the Bi₂Ru₂O₇ (110)/Au (110) interface was studied in r2SCAN+rVV10, where its ideal work of separation equals 1.21 J m⁻², its shortest interfacial contact distance equals 2.22 Å and its work function of Bi₂Ru₂O₇ minus that of Au equals -1.12 eV. a Zr₃Pt/SiO₂ stack was studied in r2SCAN with HSE06 band edges (remark: a learned potential made the glass; doubtful), where its p-type barrier height equals 5.56 eV. an IrPt/HfO₂ stack was studied in r2SCAN with HSE06 band edges (remark: a learned potential made the glass; doubtful), where its p-type barrier height equals 2.78 eV. Within r2SCAN+rVV10, anti-Ruddlesden–Popper Ca₄As₂O (space group I4/mmm) is found to have a formation enthalpy of -1.98 eV atom⁻¹. Within r2SCAN+rVV10, the Sn (100)/1L-GaSe contact is found to have an unrelaxed separation energy per unit area of 0.310 J m⁻², an interlayer distance of 3.49 Å, a work function Φ of the contact of 4.21 eV and a change in vacuum level upon adsorption of the 2D material of 0.0114 eV. YN (100) with a tetragonal HfO₂ (100) overlayer, fit 2 was studied in r2SCAN+rVV10 with HSE06 band edges, where its valence band offset (HfO₂ relative to YN) equals -2.58 eV and its conduction band offset (HfO₂ relative to YN) equals 2.66 eV. Within r2SCAN+rVV10 with HSE06 band edges, Pmc21 AlInN2(100) [wurtzite (11-20)] on Pnnm CaBr2(110) is found to have a valence band offset (AlInN₂ relative to CaBr₂) of 1.06 eV and a conduction band offset (AlInN₂ relative to CaBr₂) of -2.32 eV. C2/m As2Te3(001) on Pnma MoO3(100) was studied in r2SCAN+rVV10 with HSE06 band edges, where its valence band offset (As₂Te₃ relative to MoO₃) equals 2.75 eV and its conduction band offset (As₂Te₃ relative to MoO₃) equals 0.211 eV. Within r2SCAN+rVV10 with HSE06 band edges, I41/a BaWO4(101) on Pm-3m LaAlO3(110), fit 4 is found to have a valence band offset (BaWO₄ relative to LaAlO₃) of -1.91 eV and a conduction band offset (BaWO₄ relative to LaAlO₃) of -0.561 eV. AlInN₂ (010) [wurtzite (10-10)] with a Lu₂O₃ (100) overlayer was studied in r2SCAN+rVV10 with HSE06 band edges, where its valence band offset (Lu₂O₃ relative to AlInN₂) equals -1.09 eV and its conduction band offset (Lu₂O₃ relative to AlInN₂) equals 2.11 eV. Within r2SCAN+rVV10, P-3m1 SnS2(0001) on Pbam Bi2Al4O9(010) is found to have an ideal work of separation of 0.132 J m⁻², a shortest interfacial contact distance of 3.35 Å and an interface dipole of 0.0262 eV. Within r2SCAN+rVV10 with HSE06 band edges, P4/mmm TiAlN2(001) [rock salt (100)] on I41/amd TbPO4(110) (remark: this method failed a lab check: a barrier's change between two metals on one substrate; 4f levels left out) is found to have an n-type barrier height of 1.52 eV and a p-type barrier height of 6.39 eV.